DFT results

- Ni at the Σ13 (31-40) symmetric tilt grain boundary about [0001] in hcp Ru, substitutional at the most compressed Ru site, one solute per 0.83 nm²: DFT-r2SCAN (remark: this method missed its lab check) E_seg vs. substitutional solute in bulk Ru (E_seg < 0: segregation favored) -0.32 eV